Measurements on MgO (Fm-3m) find an ionisation energy of 6.7 eV (MIES). Calculations on the (001) surface of MgO in Fm-3m (10.6 Å film) with SCAN yield an E_vac − E_VBM of 5.47 eV.

With r2SCAN meta-GGA, we obtain for the (0001) surface of alpha-Ga2O3 in R-3c (6.7 Å film) an E_vac − E_VBM of 7.27 eV.

Calculations on hexagonal ZrSiC2(10-10) surface in P6_3mc, no. 186 (8.8 Å film) with DFT (PBE) yield an E_vac − E_VBM of 4.19 eV.

With BLYP, we obtain for rhombohedral AlScN2(11-20) surface in R-3m, no. 166 (4.5 Å film) an E_vac − E_VBM of 3.13 eV.

With HSE06@PBE, we obtain for rhombohedral potassium hexafluorobromate(11-20) surface in R-3, no. 148 (3.8 Å film) an E_vac − E_VBM of 9.30 eV.

With DFT-LDA, we obtain for an atomically thin sheet of trigonal GaInSe2 in P3m1, no. 156 (1 layer) (remark: doubtful) an E_vac − E_VBM of 5.92 eV.

With HSE06@PBE, we obtain for orthorhombic KRbS3(100) surface in Cmc2_1, no. 36 (11.0 Å film) an E_vac − E_VBM of 5.29 eV.

Calculations on an atomically thin sheet of WSSe with HSEsol (remark: doubtful) yield an E_vac − E_VBM of 6.24 eV.

With revPBE, we obtain for the (100) surface of HfO2 in P42/nmc (7.1 Å film) an E_vac − E_VBM of 5.60 eV.

Calculations on an atomically thin sheet of monoclinic MoCrW2O12 in Cm, no. 8 (2 layers) with rVV10 (remark: doubtful) yield an E_vac − E_VBM of 7.42 eV.

Calculations on the (110) surface of LiAlH4 in P-43m (5.7 Å film) with DFT-LDA yield an E_vac − E_VBM of 7.09 eV.

Calculations on a (001) film of MgSiO3 (about 7 Å thick, with Se for the outermost O) with r2SCAN meta-GGA yield an E_vac − E_VBM of 5.18 eV.